{"compound": "β-gallium sesquioxide", "system": "(F_O + V_Ga) complex, 4 O around the Ga site (mean 1.84 Å) and 3 Ga around the O site (mean 1.91 Å), M = 2 μ_B for charge 0, 1 μ_B for charge -1", "method": "r²SCAN", "remark": "from an extrapolated curve; such values missed their lab check", "structural relaxation energy of the q = 0 state from the atomic positions of the q = -1 state [eV]": 0.73, "Huang–Rhys factor S for relaxation in charge state 0 from the geometry of charge state -1": 18}
{"compound": "OH-terminated amorphous SiO2 (4.1 OH nm⁻²)", "system": "band of the Si-O stretch of OH bonded to Si (the higher in wavenumber of 2 such; 2 modes per cell) at the reacting site before the step O-H* + O-Hf(C5H5)(NMe2)2* → (O)2Hf(C5H5)(NMe2)* + HNMe2 (earlier: HfCp(NMe2)3 binds at O-H and loses NMe2 as HNMe2), 1.5 nm² per periodic cell", "method": "GGA-PBEsol", "remark": "not checked against measurements; one small patch, and a learned potential made the glass; rough, from few k-points", "infrared intensity per cell, sum of the two in-plane polarizations [km/mol]": 180}
{"compound": "amorphous InGaZnO4 quenched at 3 K/ps", "system": "mean spectrum of 8 random O atoms, pristine, quenched model 7, 1 eV broadening, energies calibrated against the measured ZnO peak", "method": "LAK with a full core hole on r2SCAN geometries", "remark": "not checked against measurements; a learned potential made the glass", "cross-section at the top of the only O K-edge NEXAFS peak [Mb]": 0.99}
{"compound": "gaseous Fe(NO)2", "system": "name: dinitrosyliron", "method": "B2GP-PLYP-D3(BJ)//ωB97X-D3(BJ)", "remark": "not checked against measurements", "vertical ionisation energy (VIE) [eV]": 8.07, "EA (adiabatic) [eV]": 1.84, "vertical electron detachment energy of the anion [eV]": 1.86}
{"compound": "alpha-aluminum(III) oxide", "system": "(Cl_O + Ga_Al) complex, charge +2, spin 1/2, about C1 symmetry, nucleus: Al with 6 O at 1.81 to 2.02 Å, 1.86 Å from the atom with the most spin", "method": "HSE", "net unpaired spin inside the atomic Voronoi polyhedron [electrons]": -0.009, "s-orbital spin population in the atom's PAW sphere [electrons]": -0.003, "p-orbital spin population in the atom's PAW sphere [electrons]": -0.005, "atomic d spin population ρd (PAW sphere) [electrons]": -0.002}
{"compound": "otherwise clean Si(001)-2×1", "system": "reaction CH3* → CH2* + H* (decomposition of an adsorbed fragment; the group's H moves to a surface Si atom that is bonded to its site, and its C atom bonds to a surface Si atom that is bonded to its site) at neighbouring atoms of two dimers in one row (Si-CH3 and Si-H), 2.36 nm² cell", "method": "rev-vdW-DF2//r2SCAN+rVV10", "remark": "not checked against measurements", "reaction energy (to the product, at the best site found) [eV]": 0.07}
{"compound": "Ru(0001), with a quarter layer of O in hcp hollows (2×2)", "system": "surface Ru atom (bonded to O and 9 Ru, and to Cl of the adsorbate; 1.1 Å below the adsorbate-free surface's top heavy atom; one of 2 alike) beside intact adsorbed WOCl4, coverage 0.99 per nm²", "method": "r2SCAN on r2SCAN+rVV10 geometries", "remark": "at best metastable, as a reacted form is lower", "Bader charge on Ru in the ground state [e]": 0.34, "Bader charge on Ru in the core-hole state, including the charge of the hole [e]": 0.01}
{"compound": "(110) facet of MgF2", "system": "ligand transfer F* + Ga(CH3)3 → CH3* + GaF(CH3)2, which hands CH3 to a top Mg atom (originally bonded to 5 F), 1.58 nm² slab cell", "method": "r2SCAN+rVV10", "remark": "this method missed its lab check on barriers; a lower path may exist; no saddle was found; the ligand ends on another atom", "barrier height measured from the adsorbed state [eV]": 2.70}
{"compound": "reaction Rh(acac)(cod)* → Rh(CH3C(O)CHC(CH2)O)(cod)* + H* on Rh(211) precovered with 5.6 CH3 per nm²", "system": "1.78 nm² cell, acac: acetylacetonate, cod: 1,5-cyclooctadiene", "method": "rev-vdW-DF2", "remark": "this method missed its lab check on clean surfaces' barriers; the clean surface was searched harder than the layer; it binds differently on the clean surface", "TS energy shift, covered minus clean surface, gas-referenced [eV]": 3.11}
{"compound": "wurtzite GaN", "space_group": "P63mc", "system": "Fe on Ga's site next to O on N's site, charge +1, spin 5/2, about Cs symmetry, nucleus: Ga with 4 N at 1.94 to 1.96 Å, 3.17 Å from the atom with the most spin, mean of 2 alike", "method": "HSE", "⁶⁹Ga quadrupolar coupling constant CQ [MHz]": 5.94, "EFG asymmetry parameter η": 0.58, "net unpaired spin inside the atomic Voronoi polyhedron [electrons]": 0.009, "s-orbital spin population in the atom's PAW sphere [electrons]": 0.002, "p-orbital spin population in the atom's PAW sphere [electrons]": 0.004, "atomic d spin population ρd (PAW sphere) [electrons]": 0.004}
{"compound": "the reaction Ir(acac)* + H* → Ir* + Hacac* on Ir(100)", "system": "Hacac: acetylacetone (enol), acac: acetylacetonate", "method": "r2SCAN+rVV10//rev-vdW-DF2", "remark": "the same calculation in rev-vdW-DF2 missed its lab check; the saddle is only one stage's, and another may be higher; DFT didn't follow the whole path", "reaction barrier referenced to the separately adsorbed reactants [eV]": 1.70}
{"compound": "zinc monoselenide (ZnSe)", "system": "V_Zn, total magnetic moment 1 μB for q = +1 and 0 μB for q = 0", "method": "HSE", "remark": "the same atoms are lower as another defect", "configuration coordinate displacement ΔQ for the +1/0 transition [amu^½ Å]": 3.62, "largest atom displacement on changing charge state, +1/0 [Å]": 0.22}
{"compound": "amorphous oxide of In and Ga in the atomic ratio 1:5", "system": "O atom (bonded to 3 Ga; 3.08 Å from the defect) at an O vacancy (charge 0; the missing O was bonded to 3 Ga; nearest metals Ga at 1.4 Å, Ga at 1.7 Å, Ga at 2.1 Å, Ga at 3.1 Å and Ga at 3.6 Å)", "method": "r²SCAN", "remark": "such values missed their lab check; a learned potential made the glass", "electric quadrupole coupling constant C_Q of the O-17 nucleus [MHz]": 5.67, "EFG asymmetry parameter η": 0.31}
{"compound": "OH-terminated amorphous HfO2 (6.7 OH nm⁻²)", "system": "band of the bend of OH bonded to two Hf (the highest in wavenumber of 4 such; one mode per cell) at the reacting site after the step O-H* + MoO2Cl2 → O-MoO2Cl* + HCl, 1.2 nm² per periodic cell", "method": "rev-vdW-DF2", "remark": "not checked against measurements; one small patch, and a learned potential made the glass; the product may have lower forms", "infrared intensity per cell for polarization perpendicular to the surface [km/mol]": 16}
{"compound": "monoclinic zirconium(IV) oxide", "space_group": "P21/c, No. 14", "system": "(Sr_Zr + V_O) complex, charge -1, spin 1/2, on the O site with 3 Zr at a mean 2.09 Å, about C1 symmetry, nucleus: Zr with 6 O at 2.00 to 2.28 Å, 3.59 Å from the atom with the most spin", "method": "r2SCAN on HSE06 geometries", "remark": "not checked against measurements; the sign means little, as η is near 1", "quadrupole interaction constant eQV_zz/h for zirconium-91 [MHz]": -48.3}
{"compound": "V_O–2H complex near the o-Hf0.5Zr0.5O2(100)/a-Al2O3 interface", "system": "in the amorphous Al2O3, 0.0 Å away from interface 1", "method": "HSE", "remark": "one site in one model", "net spin moment of the cell at charge 0 [μB]": 0.00}